formula, symmetry, case, theory, remark, result, experimental value
Cu, Fm-3m, "(553) surface, unreconstructed, vicinal to (111)", r2SCAN+rVV10 on rescaled PBEsol geometries, not checked against measurements, E_vac − E_F 4.69 eV, Cu (Fm-3m): work function 4.59 eV
amorphous In-Ga-Zn oxide (In:Ga:Zn = 5:1:6), -, "In atom (with a share of the trapped electrons; neighbours O at 2.10, 2.21, 2.26 and 2.60 Å; nearest metal In at 2.86 Å; 4.55 Å from the defect) at interstitial H (charge -1; as a hydroxyl; nearest metals Zn at 2.4 Å, Zn at 2.5 Å, In at 2.6 Å, In at 2.6 Å and In at 3.1 Å)", HSE06 ΔSCF on r2SCAN geometries, "not checked against measurements; a learned potential made the glass; it may ionize in a larger cell; metals trap two of the electrons, and in HSE06 such forms are almost never as stable as charge +1; includes a lasting rearrangement of the glass; without the cell's charged background, about 0.2 eV higher per unit of positive charge", In 3d core-level shift (CLS) from the mean In binding energy in the pristine film -0.21 eV, -
bare amorphous HfO2, -, "etch step (*Br)2(*O)2HfBr2 → the surface without it + HfBr4(g) (HfBr4 leaving; once the site has reacted with 4 HBr), 1.19 nm² cell", r2SCAN+rVV10, it's only for a move to another site; one patch of a glass that a learned potential made; the saddle may be that of another motion, zero-point correction to the activation barrier (from an intermediate) -0.01 eV, -
amorphous Ga2O3, -, "Ga atom (bonded to 4 O; 1.91 Å from the defect) at an O vacancy (charge +2; the missing O was bonded to 3 Ga; nearest metals Ga at 1.9 Å, Ga at 2.0 Å, Ga at 2.1 Å, Ga at 2.7 Å and Ga at 2.9 Å)", r²SCAN, "not checked against measurements; a learned potential made the glass; without the cell's charged background, about 0.2 eV higher per unit of positive charge; with the core hole its sign may differ", initial-state ΔBE(Ga 1s) vs. the Ga mean in the defect-free film 0.34 eV; initial-state chemical shift of the Ga 1s XPS binding energy from the same atom's defect-free value 0.06 eV, -